First-principles data

RuNbO4 [#113] was studied in r²SCAN+D3(BJ)-ATM, where its formation enthalpy equals -2.13 eV/atom. La2GaSi5 [#38] was studied in HSE12s, where its D(E) averaged from about 0.4 eV below to about 0.4 eV above EF equals 0.343 states/eV per atom. The (001) surface of Pb2CdS3 [#71] (film thickness 12.1 Å) was studied in LAK, where its calculated band gap equals 1.76 eV. Within HSE, the (10-10) surface of Ca3IrIn3Ge2 [P-62m] (12.6 Å film) is found to have a D(E) averaged from about 0.2 eV below to about 0.2 eV above EF of 0.482 states/eV per atom. The (010) surface of Ag2AuGaF6 [#12] (film thickness 17.1 Å) was studied in r²SCAN, where its γ_surf equals 0.34 J/m^2. Within HSEsol, Sn5Si3Ge2 [Cm] is found to have a D(E) averaged from about 0.4 eV below to about 0.4 eV above EF of 0.037 states/eV per atom. Within GGA-PBEsol, CoS2Cl2 [C2/m] is found to have a mean atomic volume of 20.1 Å³ per atom. The (11-20) surface of PdNi [P3m1] (7.9 Å film) was studied in WC (remark: doubtful: it includes the strain energy of another functional's geometry), where its γ_surf equals 2.20 J/m^2. The point defect Pb_Na in K3NaCu2As2 [#6] (sublattice concentration 1/4) was studied in GGA-PBEsol (remark: doubtful), where its calculated largest gap near EF equals 0.431 eV. MnSnPb [Ima2] was studied in MACE-MPA-0 (machine-learned potential), where its mean atomic volume equals 22.6 Å³ per atom. A free-standing 2D crystal of ScBr3 [#148] (1L) was studied in HSE12, where its conduction band minimum below the vacuum level equals 3.50 eV. Within HISS, the (11-20) surface of Ta2RuNiSi2 [#160] (film thickness 4.1 Å) is found to have a calculated direct band gap of 0.356 eV. The neutral point defect V_Ga in Mn2ZnGa [#123] (32-atom supercell) was studied in GGA-PBEsol, where its D(E) averaged from about 0.4 eV below to about 0.4 eV above EF equals 0.653 states/eV per atom, its DOS spin polarization near EF equals -30.43 %, its net spin magnetization integrated over the cell equals 43.11 μ_B and its largest on-site spin moment equals 2.807 μ_B. The (001) surface of Ta4In [#87] (film thickness 6.9 Å) was studied in N12-SX (remark: doubtful: it includes the strain energy of another functional's geometry), where its γ_surf equals 2.83 J/m^2. The (110) surface of AgCu5 [#38] (film thickness 6.7 Å) was studied in r²SCAN, where its γ_surf equals 1.50 J/m^2. Within r²SCAN+D4, the (100) surface of FrNa2P [#59] (film thickness 5.0 Å) is found to have a conduction band minimum below the vacuum level of 1.87 eV. Ge2Si2C [#44] was studied in GGA-PBEsol, where its transverse elastic wave velocity in the polycrystal equals 3.906 km s⁻¹ and its Debye temperature (elastic) equals 503.4 K. Within MS-B86bl, Pb4Cd3TeS2Se4 [#8] is found to have an electron effective mass of 0.42 m_e. The point defect Fe_W in SrWO4 [#15] (sublattice concentration 1/4) was studied in r²SCAN, where its net spin magnetization integrated over the cell equals 2 μ_B and its largest on-site spin moment equals 1.355 μ_B. The neutral point defect La_Ga (4-fold site) in La2Ni4InGa3 [#115] (relative to the pure elements, supercell of 30 atoms) was studied in PET-OMat-S (machine-learned potential), where its formation energy equals 0.83 eV. V4Se3S5 [Cm] was studied in OFR2, where its D(E) averaged from about 0.4 eV below to about 0.4 eV above EF equals 0.623 states/eV per atom, its DOS spin polarization near EF equals 49.07 % and its largest on-site spin moment equals 1.086 μ_B. Within HISS, the (100) surface of YbMn2Ge2 [#139] (film thickness 7.8 Å) (remark: doubtful) is found to have a work function Φ of 3.92 eV. Within r²SCAN, the point defect Sn_Ga (site 1 of 2) in Ga2AlN3 [#157] (sublattice concentration 1/12) is found to have a ΔE_sub of 3.77 eV. Rb3RhCl6 [#164] was studied in SevenNet-0 (machine-learned potential), where its mean atomic volume equals 36.7 Å³ per atom. Experimentally, CaPb (P4/mmm) has a formation enthalpy of -119.66 kJ/mol, or -0.62011 eV/atom (298 K). CaPb [P4/mmm] was studied in PET-OMAD-S (machine-learned potential), where its formation enthalpy equals -0.57 eV/atom. The (11-20) surface of Ta2WMoC4 [P3m1] (4.4 Å film) was studied in GGA-PBEsol, where its D(E) averaged from about 0.2 eV below to about 0.2 eV above EF equals 0.596 states/eV per atom. Within optB88-vdW, CaAg2SnS4 [#121] (remark: doubtful: it includes the strain energy of another functional's geometry) is found to have a formation enthalpy of -0.81 eV/atom. BaTeS3 [#62] was studied in r²SCAN, where its unit cell dimension a equals 7.555 angstrom, its lattice parameter b equals 6.965 angstrom and its lattice constant c equals 11.06 angstrom. LaCoGe2 [Cmcm] was studied in r²SCAN, where its formation enthalpy equals -0.66 eV/atom. Within SevenNet-0 (machine-learned potential), Mn2Al5Ga [#65] is found to have a frequency of the highest optical mode at Γ in the computed cell of 369.7 cm-1 and an energy relative to the composition-weighted average of MnAl3 and MnGa3 in their I4/mmm forms of -2.605 meV atom⁻¹. Within HSE, the (100) surface of AgHg2BSe4 [#82] (film thickness 14.4 Å) (remark: doubtful: it includes the strain energy of another functional's geometry) is found to have a γ_surf of 0.39 J/m^2. Within GGA-PBEsol, the (11-20) surface of Ag3Cu2Al2 [#160] (film thickness 7.0 Å) is found to have a D(E) averaged from about 0.2 eV below to about 0.2 eV above EF of 0.270 states/eV per atom.